Within DD-r2SCAN, a La vacancy complexed with H in an interstitial position in hexagonal La2O3 (most stable geometry for each charge state) (remark: not checked against measurements) is found to have a minimum principal component of the elastic dipole tensor, charge state -2, Fermi level at the valence band maximum (positive for expansion) of 3.2 eV, a middle of the three eigenvalues of the elastic dipole P, charge state q = -2, Fermi level pinned at the VBM, P > 0 for expansion of 5.5 eV and a largest principal value of the elastic dipole tensor in charge state -2 with the Fermi level at the VBM (positive for lattice expansion) of 6.7 eV.
Within r2SCAN, an Al substitutional complexed with H in an interstitial position in diamond (C) (most stable geometry for each charge state) (remark: the pair may not be bound) is found to have a minimum principal component of the elastic dipole tensor, charge state -2, Fermi level at the valence band maximum (positive for expansion) of 30.2 eV, a middle of the three eigenvalues of the elastic dipole P, charge state q = -2, Fermi level pinned at the VBM, P > 0 for expansion of 34.4 eV and a largest principal value of the elastic dipole tensor in charge state -2 with the Fermi level at the VBM (positive for lattice expansion) of 70.6 eV.
Pt incorporated on the Ga sublattice in GaN (most stable geometry for each charge state) was studied in DD-r2SCAN (remark: not checked against measurements), where its lowest eigenvalue of the elastic dipole tensor in charge state 0 (positive for lattice expansion) equals 7.6 eV, its middle principal value of the elastic dipole tensor Pij at q = 0 (positive = expands the crystal) equals 7.6 eV and its elastic dipole tensor, max. principal value (q = 0, > 0 for expansion) equals 8.8 eV.
Mn incorporated on the Si sublattice in sinoite (N2OSi2) (most stable geometry for each charge state) was studied in DD-r2SCAN (remark: the supercell may bias an open shell's anisotropy; not checked against measurements), where its minimum principal component of the elastic dipole tensor, charge state -2, Fermi level at the valence band maximum (positive for expansion) equals 10.1 eV, its middle of the three eigenvalues of the elastic dipole P, charge state q = -2, Fermi level pinned at the VBM, P > 0 for expansion equals 15.7 eV and its largest principal value of the elastic dipole tensor in charge state -2 with the Fermi level at the VBM (positive for lattice expansion) equals 22.2 eV.
Ta incorporated on the Hf sublattice in baddeleyite-type HfO2 (most stable geometry for each charge state) was studied in HSE06 (remark: the supercell may bias an open shell's anisotropy; not checked against measurements), where its minimum principal component of the elastic dipole tensor, charge state -1, Fermi level at the valence band maximum (positive for expansion) equals -2.1 eV, its middle of the three eigenvalues of the elastic dipole P, charge state q = -1, Fermi level pinned at the VBM, P > 0 for expansion equals -0.5 eV and its largest principal value of the elastic dipole tensor in charge state -1 with the Fermi level at the VBM (positive for lattice expansion) equals 5.0 eV.
B on Si's site next to P on Si's site in 3C-SiC in F-43m (in its lowest form at each charge) was studied in HSE06 (remark: not checked against measurements), where its lowest eigenvalue of the elastic dipole tensor in charge state 0 (positive for lattice expansion) equals -13.4 eV, its middle principal value of the elastic dipole tensor Pij at q = 0 (positive = expands the crystal) equals -13.3 eV and its elastic dipole tensor, max. principal value (q = 0, > 0 for expansion) equals -12.8 eV.
Within DD-r2SCAN, O incorporated on the F sublattice complexed with H in an interstitial position in CaF2 in Fm-3m, cubic (most stable geometry for each charge state) (remark: not checked against measurements) is found to have a lowest eigenvalue of the elastic dipole tensor in charge state 0 (positive for lattice expansion) of 0.6 eV, a middle principal value of the elastic dipole tensor Pij at q = 0 (positive = expands the crystal) of 3.3 eV and an elastic dipole tensor, max. principal value (q = 0, > 0 for expansion) of 3.3 eV.
A B-vacancy complex in Si (most stable configuration on the diffusion path) was studied in r2SCAN (remark: a rival form or path lies close; this method missed its lab check), where its minimum principal component of the elastic dipole tensor, charge state -1, Fermi level at the valence band maximum (positive for expansion) equals -14.7 eV, its middle of the three eigenvalues of the elastic dipole P, charge state q = -1, Fermi level pinned at the VBM, P > 0 for expansion equals -14.7 eV and its largest principal value of the elastic dipole tensor in charge state -1 with the Fermi level at the VBM (positive for lattice expansion) equals -8.4 eV.
Ge incorporated on the Zr sublattice complexed with a Zr vacancy in monoclinic O2Zr in P21/c, monoclinic (most stable configuration on the diffusion path) was studied in r2SCAN (remark: a rival form or path lies close; not checked against measurements), where its minimum principal component of the elastic dipole tensor, charge state -4, Fermi level at the valence band maximum (positive for expansion) equals 4.3 eV, its middle of the three eigenvalues of the elastic dipole P, charge state q = -4, Fermi level pinned at the VBM, P > 0 for expansion equals 10.1 eV and its largest principal value of the elastic dipole tensor in charge state -4 with the Fermi level at the VBM (positive for lattice expansion) equals 22.4 eV.
Ti on Ge's site in rutile GeO2 in P42/mnm (in its lowest form at each charge) was studied in r2SCAN (remark: the supercell may bias an open shell's anisotropy; not checked against measurements), where its minimum principal component of the elastic dipole tensor, charge state -1, Fermi level at the valence band maximum (positive for expansion) equals 5.1 eV, its middle of the three eigenvalues of the elastic dipole P, charge state q = -1, Fermi level pinned at the VBM, P > 0 for expansion equals 11.9 eV and its largest principal value of the elastic dipole tensor in charge state -1 with the Fermi level at the VBM (positive for lattice expansion) equals 14.9 eV.
C incorporated on the N sublattice complexed with Si incorporated on the Al sublattice in AlN (most stable geometry for each charge state) was studied in HSE06 (remark: not checked against measurements), where its minimum principal component of the elastic dipole tensor, charge state +1, Fermi level at the valence band maximum (positive for expansion) equals -1.9 eV, its middle of the three eigenvalues of the elastic dipole P, charge state q = +1, Fermi level pinned at the VBM, P > 0 for expansion equals -1.4 eV and its largest principal value of the elastic dipole tensor in charge state +1 with the Fermi level at the VBM (positive for lattice expansion) equals 4.5 eV.
Within r2SCAN, F on O's site next to interstitial H in cubic Sc2O3 in Ia-3 (in its lowest form at each charge) (remark: not checked against measurements) is found to have a lowest eigenvalue of the elastic dipole tensor in charge state 0 (positive for lattice expansion) of 3.4 eV, a middle principal value of the elastic dipole tensor Pij at q = 0 (positive = expands the crystal) of 4.7 eV and an elastic dipole tensor, max. principal value (q = 0, > 0 for expansion) of 6.1 eV.
Within PBEsol, As incorporated on the Si sublattice complexed with a Si vacancy in NiSi2 in Fm-3m, cubic (most stable configuration on the diffusion path) (remark: not checked against measurements) is found to have a minimum principal component of the elastic dipole tensor (positive = expansive) of -7.5 eV, an intermediate eigenvalue of the elastic dipole tensor (positive for lattice expansion) of -6.1 eV and a P1 (elastic dipole principal values ordered P1 ≥ P2 ≥ P3, positive for dilatation of the crystal) of -3.1 eV.
Tc incorporated on the In sublattice in bixbyite In2O3 (most stable geometry for each charge state) was studied in DD-r2SCAN (remark: the supercell may bias an open shell's anisotropy; not checked against measurements), where its minimum principal component of the elastic dipole tensor, charge state +1, Fermi level at the valence band maximum (positive for expansion) equals -5.7 eV, its middle of the three eigenvalues of the elastic dipole P, charge state q = +1, Fermi level pinned at the VBM, P > 0 for expansion equals -5.7 eV and its largest principal value of the elastic dipole tensor in charge state +1 with the Fermi level at the VBM (positive for lattice expansion) equals -4.5 eV.
Within r2SCAN, Mn incorporated on the Ga sublattice in monoclinic Ga2O3 (most stable geometry for each charge state) (remark: the supercell may bias an open shell's anisotropy; not checked against measurements) is found to have a lowest eigenvalue of the elastic dipole tensor in charge state 0 (positive for lattice expansion) of -0.4 eV, a middle principal value of the elastic dipole tensor Pij at q = 0 (positive = expands the crystal) of 0.8 eV and an elastic dipole tensor, max. principal value (q = 0, > 0 for expansion) of 4.8 eV.
Pd incorporated on the Ni sublattice complexed with a Ni vacancy in orthorhombic NiSi in Pnma, orthorhombic (most stable configuration on the diffusion path) was studied in r2SCAN (remark: a rival form or path lies close; not checked against measurements), where its minimum principal component of the elastic dipole tensor (positive = expansive) equals 0.1 eV, its intermediate eigenvalue of the elastic dipole tensor (positive for lattice expansion) equals 1.8 eV and its P1 (elastic dipole principal values ordered P1 ≥ P2 ≥ P3, positive for dilatation of the crystal) equals 2.6 eV.
H in an interstitial position in zinc-blende GeSi (ordered phase of the alloy, lowest-energy point on the hopping path) was studied in r2SCAN (remark: not checked against measurements), where its minimum principal component of the elastic dipole tensor, charge state -1, Fermi level at the valence band maximum (positive for expansion) equals -0.5 eV, its middle of the three eigenvalues of the elastic dipole P, charge state q = -1, Fermi level pinned at the VBM, P > 0 for expansion equals 1.6 eV and its largest principal value of the elastic dipole tensor in charge state -1 with the Fermi level at the VBM (positive for lattice expansion) equals 1.6 eV.
A Zn substitutional in Ru was studied in RPBE (remark: the same calculation in PBEsol missed its lab check), where its minimum principal component of the elastic dipole tensor (positive = expansive) equals 0.5 eV, its intermediate eigenvalue of the elastic dipole tensor (positive for lattice expansion) equals 0.5 eV and its P1 (elastic dipole principal values ordered P1 ≥ P2 ≥ P3, positive for dilatation of the crystal) equals 3.1 eV.
Within r2SCAN, Si on Ga's site next to a vacancy of O in InGaZnO4 in P2/m (with its cations ordered, in its lowest form at each charge) (remark: the pair may not be bound; not checked against measurements) is found to have a minimum principal component of the elastic dipole tensor, charge state +3, Fermi level at the valence band maximum (positive for expansion) of -3.2 eV, a middle of the three eigenvalues of the elastic dipole P, charge state q = +3, Fermi level pinned at the VBM, P > 0 for expansion of 5.6 eV and a largest principal value of the elastic dipole tensor in charge state +3 with the Fermi level at the VBM (positive for lattice expansion) of 18.9 eV.
Within r2SCAN, Os incorporated on the Si sublattice in β-N4Si3 (most stable geometry for each charge state) (remark: the supercell may bias an open shell's anisotropy; not checked against measurements) is found to have a minimum principal component of the elastic dipole tensor, charge state +1, Fermi level at the valence band maximum (positive for expansion) of 5.4 eV, a middle of the three eigenvalues of the elastic dipole P, charge state q = +1, Fermi level pinned at the VBM, P > 0 for expansion of 13.8 eV and a largest principal value of the elastic dipole tensor in charge state +1 with the Fermi level at the VBM (positive for lattice expansion) of 14.8 eV.
Within DD-r2SCAN, Mn incorporated on the Y sublattice in cubic O3Y2 in Ia-3, cubic (most stable geometry for each charge state) (remark: the supercell may bias an open shell's anisotropy; not checked against measurements) is found to have a minimum principal component of the elastic dipole tensor, charge state -1, Fermi level at the valence band maximum (positive for expansion) of -3.9 eV, a middle of the three eigenvalues of the elastic dipole P, charge state q = -1, Fermi level pinned at the VBM, P > 0 for expansion of -3.9 eV and a largest principal value of the elastic dipole tensor in charge state -1 with the Fermi level at the VBM (positive for lattice expansion) of -0.6 eV.
Within RPBE, Ni on Ti's site in rock-salt TiN in Fm-3m (remark: not checked against measurements) is found to have a minimum principal component of the elastic dipole tensor (positive = expansive) of 1.0 eV, an intermediate eigenvalue of the elastic dipole tensor (positive for lattice expansion) of 1.0 eV and a P1 (elastic dipole principal values ordered P1 ≥ P2 ≥ P3, positive for dilatation of the crystal) of 4.0 eV.
W incorporated on the Hf sublattice complexed with an O interstitial in HfO4Zr in Pc, monoclinic (atomically ordered alloy, global-minimum geometry for each charge state q) was studied in r2SCAN (remark: the supercell may bias an open shell's anisotropy; not checked against measurements), where its minimum principal component of the elastic dipole tensor, charge state -1, Fermi level at the valence band maximum (positive for expansion) equals 3.8 eV, its middle of the three eigenvalues of the elastic dipole P, charge state q = -1, Fermi level pinned at the VBM, P > 0 for expansion equals 5.0 eV and its largest principal value of the elastic dipole tensor in charge state -1 with the Fermi level at the VBM (positive for lattice expansion) equals 11.4 eV.
Within r2SCAN, Zr incorporated on the Al sublattice in corundum (Al2O3) (most stable geometry for each charge state) (remark: the supercell may bias an open shell's anisotropy; not checked against measurements) is found to have a lowest eigenvalue of the elastic dipole tensor in charge state 0 (positive for lattice expansion) of 15.0 eV, a middle principal value of the elastic dipole tensor Pij at q = 0 (positive = expands the crystal) of 20.9 eV and an elastic dipole tensor, max. principal value (q = 0, > 0 for expansion) of 22.5 eV.